Simulation summary

L12 NbRh3, silicon atom occupying a rhodium lattice site, 16.7% Si
functional: HSE
N(E) within ~0.4 eV of EF: 0.654 states/eV per atom